Computed values

crystal & space group & case & method & remark & result \\
\hline
Na$_2$Au & I4/mcm & r2SCAN structure & r²SCAN + SOC + Boltzmann transport with a constant mean free path & not checked against measurements & Δρ$_⊥$/ρ$_0$ (orbital, averaged over three axes, Bλ = 100 T·nm) 2.1 %; Δρ$_⊥$/ρ$_0$ (orbital, averaged over three axes, Bλ = 1000 T·nm) 48 %; orbital magnetoresistance with field parallel to current (average of three axes, B times mean free path = 100 T nm) 1.2 %; orbital magnetoresistance with field parallel to current (average of three axes, B times mean free path = 1000 T nm) 16 % \\
acetylacetone (enol) adsorbed on bare C54-TiSi2(001) & - & coverage 0.64 per nm², intact & r²SCAN+rVV10 & the thin slab distorts; the surface is metastable, as it has a lower form & net Bader charge of the adsorbate -1.35 e; ΔΦ$_{ads}$ -0.43 eV \\
Cu atom occupying an Ru site in amorphous Ru$_{50}$Ta$_{50}$ & - & mean over sites & RPBE on r²SCAN geometries & not checked against measurements; a learned potential made the glass; only 2 sites gave a value & ΔE$_{sub}$, reference: bulk Cu, bulk Ru 0.40 eV \\
gaseous HfI(NMe2) & - & name: (dimethylamido)iodohafnium & ωB97X-D3(BJ) & - & Hirshfeld charge on Hf 0.33 e; Hirshfeld charge on I -0.20 e; q$_{Hirshfeld}$(NMe2) -0.13 e \\